DFT results

Task: estimate the rev-vdW-DF2//r²SCAN+rVV10 result for the reaction O(surface) + 2 HCl(g) → 2 Cl(surface) + H2O(g) on originally unterminated anatase TiO<sub>2</sub>(101) in which 7.8 oxygen atoms per nm² have each been exchanged for 2 chlorine (1.16 nm² cell) (remark: not checked against measurements; a rebuilt layer, which a real surface needn't reach).
Answer: coverage-averaged reaction energy, 0 → this coverage -0.47 eV and average reaction energy from 5.2 per nm² to this coverage -0.22 eV

Q: What does rev-vdW-DF2//r²SCAN+rVV10 give for the reaction OH(surface) + 1/2 F2(g) → F(surface) + 1/2 O2(g) + 1/2 H2(g) on β-Si<sub>3</sub>N<sub>4</sub>(0001) with 6.0 OH per nm² and 6.0 NH per nm², after exchanging 2.0 OH per nm² for F (1.50 nm² cell) (remark: not checked against measurements; the starting surface has a lower form)?
A: The coverage-averaged reaction energy, 0 → this coverage is -0.64 eV.

Task: estimate the (RPA+rSE)@PBEsol//r²SCAN+rVV10 result for the reaction HCl(g) → HCl(surface, split or whole) on hydroxylated (0001) surface of wurtzite ZnO, bearing 5.6 bridging OH per nm², after uptake of 3.7 HCl per nm² (1.08 nm² cell) (remark: not checked against measurements; a rebuilt layer, which a real surface needn't reach; the polar slab has an unscreened field).
Answer: coverage-averaged reaction energy, 0 → this coverage -1.95 eV

Task: estimate the RPBE//r²SCAN+rVV10 result for the reaction F(g) → F(surface) on initially bare Al(110), after adsorbing 17.8 F per nm² (0.90 nm² cell) (remark: r2SCAN+rVV10 missed its lab check; a rebuilt layer, which a real surface needn't reach).
Answer: coverage-averaged reaction energy, 0 → this coverage -5.20 eV

Q: What does HSE06//r²SCAN+rVV10 give for the reaction HCl(g) → HCl(surface, split or whole) on HfO<sub>2</sub> (amorphous, initially bare) after HCl adsorption to a surface coverage of 15.1 per square nanometer (1.20 nm² cell) (remark: not checked against measurements; a rebuilt layer, which a real surface needn't reach; one patch of a glass that a learned potential made)?
A: The coverage-averaged reaction energy, 0 → this coverage is -0.81 eV and the average reaction energy from 10.0 per nm² to this coverage is -0.64 eV.

Q: What does RPBE//r²SCAN+rVV10 give for the reaction HBr(g) → Br(surface) + 1/2 H2(g) on initially bare Ir(111), after adsorbing 11.8 Br per nm² (0.76 nm² cell) (remark: r2SCAN+rVV10 missed its lab check; a rebuilt layer, which a real surface needn't reach)?
A: The coverage-averaged reaction energy, 0 → this coverage is -0.11 eV.

Q: What does r²SCAN+rVV10 give for the reaction F(g) → F(surface) on F-adsorbed Si(100) (θ = 10.2 F/nm², clean starting surface: p(2×2), buckled dimers) (1.18 nm² cell) (remark: this method missed its lab check on metals; a rebuilt layer, which a real surface needn't reach)?
A: The coverage-averaged reaction energy, 0 → this coverage is -5.54 eV.

Task: estimate the r²SCAN+rVV10 result for the reaction 1/2 Br2(g) → Br(surface) on Br-adsorbed Cu(100) (θ = 1.0 Br/nm², initially adsorbate-free surface) (1.01 nm² cell) (remark: this method missed its lab check).
Answer: coverage-averaged reaction energy, 0 → this coverage -2.37 eV

Task: estimate the RPBE//r²SCAN+rVV10 result for the reaction HF(g) → F(surface) + 1/2 H2(g) on fluorine-modified NiSi(010) (initially bare, 10.6 adsorbed F/nm², Pnma indexing with b as the smallest lattice constant) (1.13 nm² cell) (remark: not checked against measurements; a rebuilt layer, which a real surface needn't reach; the starting surface has a lower form).
Answer: coverage-averaged reaction energy, 0 → this coverage -0.98 eV

Task: estimate the r²SCAN+rVV10 result for the reaction N(surface) + 3/2 Cl2(g) → 3 Cl(surface) + 1/2 N2(g) on initially bare GaN(10-10), after replacing 1.0 N per nm² by 3 Cl each (0.99 nm² cell) (remark: not checked against measurements).
Answer: coverage-averaged reaction energy, 0 → this coverage -6.54 eV

Task: estimate the r²SCAN+rVV10 result for the reaction OH(surface) + HF(g) → F(surface) + H2O(g) on alpha-Al<sub>2</sub>O<sub>3</sub> (0001) bearing 15.3 bridging OH per nm², with 10.2 OH per nm² replaced by F (1.37 nm² cell) (remark: not checked against measurements).
Answer: coverage-averaged reaction energy, 0 → this coverage -0.55 eV and average reaction energy from 5.1 per nm² to this coverage -0.41 eV

Q: What does RPBE//r²SCAN+rVV10 give for the reaction Cl(g) → Cl(surface) on initially bare Ge(100), with buckled dimers (p(2×2)), after adsorbing 4.7 Cl per nm² (1.28 nm² cell) (remark: r2SCAN+rVV10 missed its lab check on metals)?
A: The coverage-averaged reaction energy, 0 → this coverage is -3.06 eV.